Computed values

formula, symmetry, system, functional, remark, result
ZrK₂Cs₂Se₄, C222, -, DFT-r2SCAN, -, effective mass of electrons 0.57 m0
SnU, Pm-3m, -, DFT-r2SCAN, -, ΔHf -0.18 eV/atom
antifluorite Mg₂C, -, -, PBEsol+D3(BJ), -, effective mass of electrons 0.25 m0
SnLi₄SiS₆, P1, +1.5% strain applied along the [100] axis, r2SCANh, -, strong-absorption edge at α = 10 × 10⁴ cm⁻¹ 3.833 eV; reflectivity at 589 nm 13.87 %; index of refraction at 589 nm 2.187; extinction coefficient k at 589 nm 0.000; index of refraction at 193 nm 2.616; extinction coefficient k at 193 nm 1.145
InPd₃NiSc, R3m, -, DFT-PBEsol, -, DOS near EF (about ±0.2 eV) 0.625 states/eV per atom
CuPdHf, I4mm, under biaxial strain of -0.5% in the (110) plane, SevenNet-l3i5 (machine-learned potential), -, strain energy 0.715 meV/atom; average in-plane stress (tensile positive) -1.462 GPa
Cd₄Te₂SSe, Cm, -, WC, doubtful: it includes the strain energy of another functional's geometry, ΔHf -0.46 eV/atom
Mg3Pb4S3Se4, R3m, +1.12% shear strain between [11-20] and [0001], PET-OMAD-S (machine-learned potential), -, strain energy 0.398 meV/atom; shear stress σs 0.480 GPa
C₂H₆N₁₀O₂, P-1, -, AK13, doubtful, effective mass of electrons 5.82 m0
Ca6NAsBi2, Fm-3m, -, MACE-MPA-0 (machine-learned potential), -, ΔHf -0.99 eV/atom
Ag₃Hf, P4/nmm, -, revTPSS, doubtful: it includes the strain energy of another functional's geometry, ΔHf -0.02 eV/atom
Zn₂Au₃Cu₃Ba₈, P1, -, DFT-PBEsol, -, average volume per atom 32.0 Å^3/atom